Calculated properties

ordered CsGaTe₀.₅Se₁.₅ in P1, no. 1, (010)-oriented surface by r²SCAN → surface energy σ 0.1 J m-2
Ge₂SiSe₄Br₄ in P222₁, no. 17, arsenic-on-selenium substitution (AsSe) by r2SCAN+rVV10, against HSE06's band edges → acceptor energy level EA measured from the top of the valence band 1.71 eV, peak position of the acceptor luminescence band 0.60 eV, classical capture barrier 0.19 eV
Tm₁₂SbTe₂₀ in P2/m, no. 10 by r2SCAN+rVV10 → mean atomic volume 33 Å³/atom
Pb2Ta2O7 in Ima2 by r2SCAN+rVV10 → bulk modulus 139 GPa
Li₉In₂N₅ in P1̄, no. 2 by r²SCAN → mean atomic volume 10 Å³/atom
Ni₇Al₆Si₂ in R3̄m, no. 166 by r²SCAN → mass density 5.81 g/cm3, E_hull (compound itself excluded from the hull) 45 meV atom⁻¹, cohesion energy 4.81 eV per atom, total DOS at the Fermi energy 0.32 per eV per atom
K₈Sr₈PbSn₇HCl₃₈F in P1, no. 1 by r2SCAN+rVV10 → mean atomic volume 26 Å³/atom
MnPtSb in F-43m by r²SCAN → mass density 10.28 g/cm3, E_hull (compound itself excluded from the hull) -41 meV atom⁻¹, cohesion energy 4.41 eV per atom, total DOS at the Fermi energy 0.30 per eV per atom [measured: density = 10.38 g/cm³ (C1b, slowly cooled from 850 C, ordered)]
BaLaSiO₃N in Pnma, no. 62 by r²SCAN → formation enthalpy -2.9 eV per atom
cubic perovskite BaTiO₃ by HSE06 → formation enthalpy -3.2 eV per atom [measured: BaTiO3 (P4mm): formation enthalpy = -1659.8 kJ/mol (298 K)]
Mg3CdV2F12 in Cmm2 by r2SCAN+U (remark: the magnetic order is undecided) → magnetization M 0.3 μB per atom
Zr₅Si₂P₂ in Cmce, no. 64 by r²SCAN → mean atomic volume 18 Å³/atom
ScGeO in P4/nmm, no. 129 by r²SCAN → mass density 4.73 g/cm3, E_hull (compound itself excluded from the hull) 88 meV atom⁻¹, cohesion energy 5.84 eV per atom, total DOS at the Fermi energy 0.18 per eV per atom
Hg₁₃Se₂ in C2/m, no. 12, nonmagnetic calculation by r2SCAN+rVV10 → mass density 11.88 g/cm3, cohesion energy 1.00 eV per atom, total DOS at the Fermi energy 0.262 per eV per atom
LiWIn26P26 in Cm, (201) surface by r²SCAN → surface energy σ 0.8 J m-2
LiMgGeSe₃ in P3̄1m, no. 162 by r²SCAN → mass density 4.31 g/cm3, E_hull (compound itself excluded from the hull) -26 meV atom⁻¹, cohesion energy 3.48 eV per atom